DFT results

Formula, Symmetry, System, experiment, Functional, Remark, Result
OH-terminated α-cristobalite SiO2(101) bearing 4.9 single Si–OH groups per square nanometer, -, "O atom (in C2F3O2; bonded to C; accepting an H bond from O) of the adsorbed product of the step OH* + CF3COOH → O2CCF3* + H2O, at a coverage of 0.61/nm²", -, r2SCAN ΔSCF on r2SCAN+rVV10 geometries, "its lab check passed, but had no case like this; the product may have lower forms", "core-level O 1s binding energy (from the vacuum level of the adsorbate-free surface, calibrated to one measured line) 538.63 eV; core-level O 1s binding-energy shift (relative to the substrate's own line) 0.66 eV; initial-state part of the O 1s shift (relative to the substrate's own line) 0.52 eV; final-state (screening) part of the O 1s shift (relative to the substrate's own line) 0.14 eV"
amorphous Ga-Zn oxide (Ga:Zn = 1:1), -, "Ga atom (neighbours O at 1.83, 1.83, 1.84 and 1.88 Å; nearest metal Zn at 2.95 Å; 4.49 Å from the defect) at an O vacancy (charge +1; the missing O was bonded to 2 Ga and 1 Zn; nearest metals Zn at 1.5 Å, Ga at 1.8 Å, Ga at 3.0 Å, Ga at 3.1 Å and Ga at 3.3 Å)", -, r2SCAN meta-GGA, a learned potential made the glass; this form is never the stable one in HSE06, net s spin on the atom (in its PAW sphere) 0.003 electrons; net p spin on the atom (in its PAW sphere) 0.004 electrons; net d spin on the atom (in its PAW sphere) 0.003 electrons
clean (110) surface of tungsten, -, "reaction HfCp(NMe2)3 → C11H22HfN3* + H* (by C-H scission; HfCp(NMe2)3 = (cyclopentadienyl)tris(dimethylamido)hafnium) at a full inhibitor layer of thiophene (bound by thiophene → C4H4S*; 2.7 per nm²), less one molecule per cell,, 10 Pa gas pressure, 1.48 nm² cell", -, transition-state theory on rev-vdW-DF2//r2SCAN+rVV10, "not checked against measurements; from a constrained structure, not a true saddle; its electronic state is in doubt; the true top may be higher; with estimated vibrations", log10 of the rate constant of the reaction from the adsorbed state in s⁻¹ (250 °C) 8.8; log10 of the reverse rate constant in s⁻¹ (250 °C) 3.1; log10 of the reaction probability per collision (250 °C) -2.8
Cu2O(100) with 5.6 bridging OH/nm² (model of native copper oxide), -, "reaction [C5H7O2]* + Ru(tmm)(CO)3 → [C5H7O2]Ru(tmm)(CO)2* + CO (Ru(tmm)(CO)3 = tricarbonyl(trimethylenemethane)ruthenium) at a full inhibitor layer of acetylacetone (enol) (bound by Hacac + OH* → C5H7O2* + H2O; 2.8 per nm²), 10 Pa gas pressure, 1.43 nm² cell", -, transition-state theory on HSE06-D3(BJ)//r2SCAN+rVV10, not checked against measurements; an unconfirmed saddle; the separated products may be too high; with estimated vibrations, "log10 of the net rate per site in s⁻¹, ignoring competing reactions (150 °C) -23.5; log10 of the net rate per site in s⁻¹, ignoring competing reactions (250 °C) -19.3; log10 of the net rate per site in s⁻¹, ignoring competing reactions (350 °C) -16.4"
adsorbed F2 on the Si0.5Ge0.5(100)-2×1 surface with singly H-terminated dimers (one H per dimer atom), -, "coverage 0.82 per nm², reacted: split into 2 × F (on Si), 1 F-F bond opened", -, r2SCAN+rVV10, one random arrangement of the alloy, nonlocal dispersion term of the adsorption energy -0.10 eV
Rh(CO)3⁺ + CO + 2e⁻ channel in electron ionization of gas-phase Rh(CO)4, -, -, -, r2SCAN-D4//ωB97X-D3(BJ), not checked against measurements, thermochemical threshold energy at 0 K 8.91 eV
wurtzite AlN, -, "Y_{Al}–v_{Al} complex, total spin moment of 3 μB in the 0 charge state and 2 μB in the -1 charge state", -, r2SCAN meta-GGA, "the spin is unsure; such barriers missed their lab check, and real ones can be far lower", classical capture barrier from the configuration-coordinate curves (hole capture at charge -1) 0.42 eV; Marcus capture barrier (hole capture at charge -1) 0.24 eV
non-crystalline Al2O3 with 7.2 surface OH per nm², -, "reaction O-H* + HfCl4 → O-HfCl3* + HCl (first ligand exchange), surface supercell of 1.11 nm²", -, r2SCAN+rVV10, this method missed its lab check on barriers; one patch of a glass that a learned potential made; other bonds change too; the saddle may be that of another motion, "activation barrier (from the adsorbed state) 0.89 eV; transition-state energy (relative to the separated reactants) -1.69 eV; reverse barrier (from an intermediate) 0.09 eV; overall barrier (largest rise from any state to a later one, desorption included) 1.15 eV"
V, Im-3m, -, electron–phonon coupling constant = 0.6 (bcc), RPBE, not checked against measurements, electron-phonon coupling constant λ 1.47; transport electron-phonon coupling constant λ_tr 1.41; logarithmic average phonon energy ω_log 16.9 meV
amorphous InGaZnO_x (In/Ga/Zn molar ratio 1/3/2), -, "Ga atom (with a share of the trapped electrons; neighbours O at 1.88, 1.90 and 1.98 Å; nearest metal Ga at 2.57 Å; 1.41 Å from the defect) at an O vacancy (charge 0; the missing O was bonded to 3 Ga; nearest metals Ga at 1.4 Å, Ga at 1.7 Å, Ga at 1.9 Å, Zn at 3.5 Å and Zn at 3.5 Å)", -, HSE06 on r2SCAN geometries, such values missed their lab check; a learned potential made the glass, quadrupole coupling C_Q of ⁷¹Ga 24.2 MHz; field-gradient asymmetry η 0.46
underdense amorphous InGaZnO4 of density 4.75 g/cm³, -, "O atom (bonded to 2 Ga and 1 Zn; 2.74 Å from the defect) at an O vacancy (charge 0; the missing O was bonded to 2 Ga and 1 Zn; nearest metals Zn at 1.3 Å, Ga at 1.6 Å, Ga at 1.7 Å, Ga at 3.5 Å and In at 3.8 Å)", -, r2SCAN meta-GGA, such values missed their lab check; a learned potential made the glass, quadrupole coupling C_Q of ¹⁷O 4.95 MHz; field-gradient asymmetry η 0.26
clean (0001) surface of ruthenium, -, "reaction Ru(dmpd)2 → C14H21Ru* + H* (by C-H scission; Ru(dmpd)2 = bis(2,4-dimethylpentadienyl)ruthenium) at a full inhibitor layer of butanethiol (bound by BuSH → C4H9S* + ½ H2; 5.7 per nm²), 10 Pa gas pressure, 1.57 nm² cell", -, transition-state theory on rev-vdW-DF2//r2SCAN+rVV10, "not checked against measurements; a surface atom is drawn up, over an unknown barrier; from a constrained structure, not a true saddle; with estimated vibrations", Arrhenius activation energy of the reaction from the adsorbed state (250 °C) 6.17 eV; log10 of the rate constant of the reaction from the adsorbed state in s⁻¹ (250 °C) -47.0; log10 of the reaction probability per collision (250 °C) -62.4
monoclinic-phase HfO2(-111) without adsorbates, -, "one impact of a neutral 25 eV Ar atom, incident along the normal, aimed at a point 0.1 Å from the middle of the widest gap between the top atoms, on a line that passes 0.30 Å from O 2.0 Å below the top and 1.78 Å from Hf 1.5 Å below the top, slab at 0 K, depths below the host's highest atom, negative above it", -, r2SCAN molecular dynamics, "one trajectory, not a mean", gain in potential energy (at 1.2 fs) -0.04 eV; gain in potential energy (at 7.1 fs) 0.00 eV; gain in potential energy (at 13 fs) 0.37 eV; gain in potential energy (at 19 fs) 1.70 eV; gain in potential energy (at 25.4 fs) 5.70 eV; gain in potential energy (at 33.2 fs) 13.88 eV
Σ83 (735)[11-2] symmetric tilt grain boundary in diamond-cubic Si, -, -, -, r2SCAN meta-GGA, not checked against measurements, "work of separation to the crystal's plain, relaxed faces 2.42 J/m²; work of cleaving the perfect crystal on the boundary's planes 3.29 J/m²"
4H-SiC, -, "point defect F_{C}, 4H polytype, hexagonal (h) C site, neutral, 1 unpaired electron, F relaxed off the site", -, HSE06 hybrid DFT, "from a small supercell, whose images affect the defect strongly", distance from F to Si (the nearest Si among the neighbors of F and of its starting site) 1.67 Å; distance from F to Si (the 2nd nearest Si among the neighbors of F and of its starting site) 2.16 Å; distance from F to Si (the 3rd to 4th nearest Si among the neighbors of F and of its starting site) 2.44 Å
"Mo(110), with half a layer of O in threefold hollows (2×1)", -, "Cl atom (in Cl2HSi; bonded to Si; one of 2 alike) of reacted SiHCl3 (split into Cl2HSi (on O) and Cl (on Mo)), coverage 0.89 per nm²", -, r2SCAN ΔSCF on r2SCAN+rVV10 geometries, not checked against measurements; other products may be lower, "core-level Cl 2p3/2 binding-energy shift (relative to Cl bonded to Si in gaseous SiHCl3, after adding the adsorbate-free surface's work function) -1.26 eV; initial-state part of the Cl 2p3/2 shift (relative to Cl bonded to Si in gaseous SiHCl3, after adding the adsorbate-free surface's work function) 0.43 eV; final-state (screening) part of the Cl 2p3/2 shift (relative to Cl bonded to Si in gaseous SiHCl3, after adding the adsorbate-free surface's work function) -1.69 eV"
tetragonal PbTiO3, -, point defect Zn_{i}, -, r2SCAN with HSE06 band edges, a lower state may be missing; such peaks were too low in GaN, emission peak if radiative (hole capture at charge +1) 1.74 eV
"fluorinated monoclinic ZrO2(-111), with 18.0 F per nm²", -, "etch step *ZrF4 + *O + HF(g) + HF(g) → *ZrF4-F + *O-H + HF(g) (HF splitting its H-F bond over ZrF4 and O, with a second HF as the proton's relay), at a site with one Zr that starts bonded to O at 1.97, O at 1.99, O at 2.24, F at 2.02, F at 2.07, F at 2.16 and F at 2.36 Å, 1.33 nm² cell", -, r2SCAN+rVV10, "the surface is metastable, as it has a lower form", "highest occupied level of the slab (after the step, with any gaseous product gone, relative to vacuum) -9.72 eV; lowest unoccupied level of the slab (after the step, with any gaseous product gone, relative to vacuum) -5.11 eV; change in the cell's outward dipole (after the step, with any gaseous product gone, from the surface before the step) -0.10 e Å"
cubic gallium phosphide (GaP), No. 216, "boron replacing gallium at the intrinsic stacking fault on the (111) plane, defect charge 0, its bulk site taken as zero", -, r2SCAN (VASP), not checked against measurements, "site energy (0.4 Å from the fault's middle towards the cation face, in hexagonal stacking) 0.051 eV; site energy (2.8 Å from the fault's middle towards the anion face, in hexagonal stacking) 0.068 eV; site energy (3.6 Å from the fault's middle towards the cation face, in cubic stacking) -0.006 eV; site energy (5.9 Å from the fault's middle towards the anion face, in cubic stacking) 0.010 eV; site energy (9.9 Å from the fault's middle towards the cation face, in cubic stacking) 0.000 eV"
cubic intermetallic PtAl, No. 198, "free-standing wire, 1.18 nm across and running along [111],, 64 atoms per unit cell, composition Al32Pt32, T = 300 K, transport along the wire axis", -, RPBE on rescaled r2SCAN geometries, not checked against measurements; the k-mesh may miscount a channel, ballistic conductance 3.65 G₀; ballistic conductance per cross-sectional area 0.250 ×10¹⁵ S/m²; ratio to the bulk's ballistic conductance per area 1.08; ratio to the bulk's conductivity (at the same constant relaxation time) 0.471
"bare, unpassivated NiSi(010) (space group No. 62, Pnma setting, b shortest)", -, "surface Ni atom (bonded to 4 Si, and to Cl of the adsorbate; 0.2 Å above the adsorbate-free surface's top heavy atom; one of 2 alike) beside intact adsorbed SiH2Cl2, at a coverage of 0.89/nm²", -, RPBE ΔSCF on r2SCAN+rVV10 geometries, "its lab check passed, but had no case like this; the thin slab distorts; the surface is metastable, as it has a lower form; at best metastable, as a reacted form is lower", core-level Ni 2p3/2 binding-energy shift (relative to the substrate's own line) -0.85 eV
Ir_1 on clean TiN(100), -, -, -, r2SCAN+rVV10, -, distance to the nearest Ti atom (at the easiest hop's saddle) 2.36 Å; height above the clean surface's outermost atom (at the easiest hop's saddle) 1.99 Å; Bader charge (at the easiest hop's saddle) -0.85 e; magnitude of its Hirshfeld spin moment (at the easiest hop's saddle) 0.00 μB
amorphous MoO3 with 4.1 OH per nm² (a model of molybdenum's native oxide), -, "(ethylcyclopentadienyl)(pyrrolyl)ruthenium adsorbed, 1.46 nm² cell", -, r2SCAN+rVV10, not checked against measurements; one patch of a glass that a learned potential made, molecular adsorption energy (negative if bound) -1.43 eV
cyclo[CCCHCHCHCHCHCH]* → CHCHCHCHCCCHCH* on Si-terminated IrSi(011) (b < a < c), -, -, -, harmonic transition-state theory on rev-vdW-DF2, this method missed its lab check on barriers, log10 of the forward rate constant in s⁻¹ (200 °C) -0.6; log10 of the forward rate constant in s⁻¹ (300 °C) 2.0; log10 of the forward rate constant in s⁻¹ (400 °C) 3.7; log10 of the backward rate constant in s⁻¹ (300 °C) -2.4